Computed values

Task: estimate the GGA-PBEsol result for Rb2NiF6 [Fm-3m] (+1% biaxial strain in the (001) plane).
Answer: D_calc 3.814 g/cm3, mean distance to the closest neighbouring atom 2.056 Å, shortest F nearest-neighbour distance 1.789 Å, longest F–neighbour distance in the first coordination sphere 1.790 Å and perpendicular strain ε⊥ along the (001) normal -0.869 %

Task: estimate the GGA-PBEsol result for alpha-Zr₂N₂S.
Answer: average electron effective mass 0.42 m0

Q: What does optB88-vdW give for MoSiC2 [R3m]?
A: The electronic density of states near the Fermi level (within about 0.2 eV) is 0.399 states/eV per atom and the average vF is 3.096 10⁵ m/s.

Q: What does GGA-PBE give for FeReAs [P6̄2m] (at 5 GPa)?
A: The lattice parameter along the a axis is 5.879 Å, the lattice parameter c is 3.890 Å, the D_calc is 13.56 g/cm3, the mean distance to the closest neighbouring atom is 2.324 Å, the shortest Fe nearest-neighbour distance is 2.236 Å and the longest Fe–neighbour distance in the first coordination sphere is 2.880 Å.